DFT results

Compound  Symmetry  Case  Functional  Remark  Result
CuGa3P2Se2  P-4m2  -  r2SCAN+rVV10  -  volume 20.8 Å^3/atom
magnesium iron oxide Mg3FeO4  C2/m  temperature: 300  Boltzmann equation in r2SCAN+U  -  mean phonon Γ/ω at 300 K (r2SCAN+U BTE) 1.22 %; wave-like tunneling fraction of the lattice thermal conductivity at 300 K from the Boltzmann transport equation with r2SCAN+U 3.16 %
barium tungsten oxide BaW2O6  Cmcm  -  r2SCANh  -  mass density 7.96 g/cc; energy above the convex hull of competing phases 68 meV per atom
ordered MgSe0.5S0.5  R-3m  -  HSE06 hybrid DFT  -  calculated minimum direct band gap 3.74 eV
Ta2BS  P6_3/mmc  -  r2SCAN, from the optical spectrum  -  Drude plasma frequency 5.24 eV
barium zirconium oxide Ba4Zr3O10  I4/mmm  -  r2SCAN meta-GGA  -  ΔHf -3.52 eV per atom
SrCuF4  I4/mcm  temperature: 300, mass of: Cu, mass: 16.0  Boltzmann equation in the hybrid HSE06, with Cu's mass set to 16  without scattering by spins  BTE-calculated LTC along the b axis at 300 K using the HSE06 hybrid functional with one element assigned a different mass 3.85 W/m-K; c-axis lattice thermal conductivity κl at T = 300 K from Boltzmann transport with the HSE06 hybrid functional and a modified mass for one element 3.62 W/m-K
orthorhombic beryllium silicon nitride  Pna2_1  temperature: 300  r2SCAN meta-GGA  -  c-axis κ_lat at 300 K from first-principles Boltzmann transport (r²SCAN) 147.95 W/m-K
cesium magnesium aluminum fluoride CsMgAlF6  Imma  -  an optimally tuned hybrid (PBE-based, with a spin-orbit correction)  -  calculated band gap indirectness (E_dir − Eg) from the optimally tuned hybrid 0.10 eV
Mn-Fe-Sn compound Mn2FeSn3  Cmmm  -  DFT (PBEsol)  -  maximum current spin polarization in any direction (electron–phonon scattering only) 0.00 %; unsigned mean current spin polarisation with phonon scattering alone 0.00 %; phonon contribution to the resistivity at T = 300 K along the best-conducting axis 14.50 μΩ·cm
scandium hafnium nitride ScHf6N8  Fm-3m  -  isotropic Eliashberg theory in r2SCAN  -  isotropic Eliashberg Tc (r2SCAN) 0.6 K
zirconium silicide Zr5Si4  P4_12_12  -  r2SCAN, harmonic  -  highest phonon frequency calculated with r2SCAN 402 cm^-1; softest cell-doubling zone-boundary phonon in r2SCAN (imaginary frequencies given as negative) 47 cm^-1; r2SCAN ratio of the top to the bottom of the first phonon gap (1 if gapless) 1.06; volumetric lattice heat capacity CV/V at 298 K from r2SCAN harmonic phonons 1.994 MJ/(m³·K)
lead tin telluride Pb3SnTe4  Cmmm  -  r2SCAN+rVV10  -  bulk modulus 45 GPa
vanadium tungsten manganese boride VW2MnB4  Imm2  -  r2SCAN meta-GGA  -  volume 9.6 Å^3/atom
AgZn(SeO4)2  C2/m  -  r2SCAN meta-GGA  -  calculated bandgap 0.48 eV
InAlTe2  I4/mcm  -  HSE06 hybrid DFT  -  volume 30.9 Å^3/atom
molybdenum technetium boride MoTcB  Cmcm  -  r2SCAN meta-GGA  -  magnetization M 0.00 μB per atom
lithium calcium orthosilicate  I-42m  -  Boltzmann equation in r2SCAN  -  Wigner coherence term as a fraction of the total lattice thermal conductivity at 300 K (r2SCAN, Boltzmann transport) 4.60 %; anisotropy factor κ_lat(max)/κ_lat(min) at T = 300 K from the BTE with the r2SCAN meta-GGA 1.54; r2SCAN BTE phonon thermal conductivity κph in the direction of poorest heat conduction at 300 K 5.83 W/m-K; average frequency-normalised phonon linewidth at 300 K (Boltzmann transport, r2SCAN) 1.70 %; avg. lattice thermal conductivity (LTC) at 300 K with the r2SCAN meta-GGA 7.93 W/m-K
PbVO3  P4mm  -  r2SCAN+U  -  average linear thermal expansion coefficient at 300 K from r2SCAN+U in the full quasi-harmonic approximation 10.8 ×10⁻⁶ K⁻¹; percentage of the positive CTE contribution offset by negative-Grüneisen modes at 300 K (r2SCAN+U) 4 %; r2SCAN+U minimum linear CTE over all directions at 300 K 5.6 ×10⁻⁶ K⁻¹; maximum directional thermal expansion coefficient at 300 K (r2SCAN+U) 19.3 ×10⁻⁶ K⁻¹
Al2SbP  I-42d  -  r2SCANh  -  magnetization M 0.00 μB per atom
Li-Pd-Tl compound LiPdTl4  I4/mcm  -  r2SCAN, from the Fermi surface  -  mean plasma frequency 5.00 eV
Zn3TeS2  Cc  -  r2SCANh  -  magnetization M 0.00 μB per atom
sodium copper gallium oxide Na3Cu2GaO6  C2/m  -  r2SCAN meta-GGA  -  ΔHf -1.40 eV per atom
La2TiO5  Pnma  -  Boltzmann equation in the hybrid HSE06  -  κC/(κP + κC) at 300 K (phonon BTE, HSE06) 18.29 %; average phonon broadening relative to mode frequency at 300 K from the BTE with the HSE06 hybrid functional 4.04 %